formula; symmetry; functional; remark; result
Zn2Sc3GaO8; R-3m; HSEsol; -; theoretical E_gap 4.47 eV
ordered W1.5Mo0.5AlN3; Cm; AM05; doubtful: it includes the strain energy of another functional's geometry; mixing enthalpy with respect to Cm WMoN2 and Cm WAlN2 -30.41 meV/atom